Calculated properties

Formula; Symmetry; Case; Method; Remark; Result; experimental value
Tl3F5; Pnma; -; r2SCAN; -; "shear modulus 12 GPa; Young's modulus 33 GPa"; -
terbium copper antimonide (Tb₃Cu₂₀Sb₁₁); F4̄3m, No. 216; (100) surface; r2SCAN; -; "adsorption energy of H2O by r2SCAN -1.01 eV; adsorption energy of NH3 by r2SCAN -1.17 eV; adsorption energy of H2O less that of NH3 by r2SCAN 0.157 eV"; -
BaPdSi; P213; interstitial H; MS2; in a cell of 12 atoms; "binding energy of one added H atom 0.20 eV; volume that one added H atom takes up 2.9 Å³"; -
zinc beryllium selenide (ZnBe₃Se₄); P4̄3m, No. 215; -; HSE06; -; "computed least direct gap 3.56 eV; computed band gap with spin-orbit coupling 3.41 eV"; -
strontium copper phosphide (Sr₂Cu₆P₅); I4/mmm, No. 139; -; PBEsol; -; energy of formation -0.51 eV/atom; -
PbSi₄Te₄Se; R3m, No. 160; -; the study of doping limits (r²SCAN, against HSE06's band edges); -; "n-type doping limit below the conduction-band bottom 0.92 eV; p-type doping limit above the valence-band top -0.26 eV"; -
α-YSF; P4/nmm; (001) surface; r2SCAN; -; surface energy 0.52 J/m2; -
scandium vanadium technetium oxide (Sc₇V₈TcO₃₂); C2, No. 5; -; r2SCAN; -; net moment 0.00 μB/atom; -
Ag₇Al intermetallic; P4/mmm, No. 123; -; r2SCAN; -; net moment 0.00 μB/atom; -
titanium vanadium oxide (Ti₂VO₅); Cc, No. 9; -; r²SCAN+U; -; volume 10.7 Å³/atom; -
Ta₂GaC MAX phase; P6₃/mmc, No. 194; (101̄0) surface; r2SCAN; -; surface energy 2.05 J/m2; -
PdCu5Ga2; Pbam; -; r2SCAN; -; "density 9.29 g/cm³; energy above competing phases 34 meV/atom; cohesive energy 3.84 eV/atom; states at Fermi level 0.32 per eV per atom"; -
barium bismuth gallium oxide (Ba₂BiGa₁₁O₂₀); Cm, No. 8; (311̄) surface; r2SCAN; may be polar; surface energy 1.27 J/m2; -
lithium strontium orthosilicate; P3₁21, No. 152; -; HSE06; -; computed least direct gap 6.74 eV; -
HoCu₄Be intermetallic; P6̄m2, No. 187; -; r2SCAN; -; "density 8.57 g/cm³; energy above competing phases 37 meV/atom; states at Fermi level 0.56 per eV per atom"; -
cyclooctasulfur monoxide; Pca2₁, No. 29; -; r²SCAN+rVV10; -; "density 2.17 g/cm³; energy above competing phases 48 meV/atom; cohesive energy 3.18 eV/atom"; density = 2.13 g/cm³
Hg₁₅Cd₁₆MnO₁₆Se₁₆; P1, No. 1; -; r2SCAN; the magnetic order is undecided; "largest atomic moment 3.81 μB; magnetisation 0.04 T; size of the spin polarisation at Fermi level 79 %; lead of parallel spins over the best other order -1 meV per magnetic atom"; -
Be₂Si₂AsP₃; C2, No. 5; Ga incorporated on the Si sublattice (GaSi); the study of a defect (r²SCAN, against HSE06's band edges); -; "defect's formation energy in mid-gap, under the growth that favours it 0.43 eV; defect's formation energy in mid-gap on its cheapest site, under the growth that favours it 0.43 eV"; -
Mg2Ag6Al; P42/mnm; -; r2SCAN; -; "shear modulus 31 GPa; Young's modulus 83 GPa"; -
TaPd₁₂Sn₃ intermetallic; P4/mmm, No. 123; (113) surface; RPBE; -; surface energy 1.12 J/m2; -
MgH₂Se₂O₈; P2₁/c, No. 14; -; r²SCAN+rVV10; -; computed band gap 4.40 eV; -
LiNb2O5; Cmcm; -; r2SCAN; -; bulk modulus 133 GPa; -
lutetium scandium nitride (LuSc₂N₃); Immm, No. 71; -; HSE06; -; "computed least direct gap 1.70 eV; density 7.06 g/cm³; energy above competing phases 29 meV/atom"; -
Ca₃Si₂As₄; P2₁/c, No. 14; -; HSE06; -; "computed least direct gap 1.45 eV; computed band gap with spin-orbit coupling 1.42 eV; density 3.68 g/cm³; energy above competing phases -53 meV/atom"; -